At the HSE06 on r²SCAN geometries level, an In atom (with a share of the trapped electrons; neighbours O at 2.17 and 2.23 Å; nearest metal Ga at 3.01 Å; 3.64 Å from the defect) at an O vacancy holding one H (charge -1; as H on metal; the missing O was bonded to 1 In and 2 Ga; nearest metals Ga at 1.8 Å, In at 2.1 Å, Ga at 2.7 Å, In at 3.2 Å and Zn at 3.3 Å) in amorphous oxide with a metal composition of In:Ga:Zn = 2:1:1 (remark: such values missed their lab check, which had only other elements; a learned potential made the glass; it may ionize in a larger cell; metals trap two of the electrons, and in HSE06 such forms are almost never as stable as charge +1; includes a lasting rearrangement of the glass) shows a ¹¹⁵In quadrupolar coupling constant C_Q of 300 MHz and a quadrupole asymmetry parameter η of 0.88.

At the ωB97M-V/C-PCM//B3LYP-D4 level, the aqueous cleavage of the Si-Si bond of Si(OH)-Si under the dimer of a nine-atom cage cut from Si(100) and capped with H (a cluster model of silicon) by OH⁻ (3 further explicit waters, etchant at 1 mol/L, associative path) (remark: this method missed its lab check) shows an effective activation Gibbs energy at 25 °C (maximum rise above the lowest preceding minimum, reactants included) of 53.0 kJ/mol and a log10 of the pseudo-first-order Eyring rate constant per bond in s⁻¹ at 25 °C and 1 mol/L etchant of 3.5.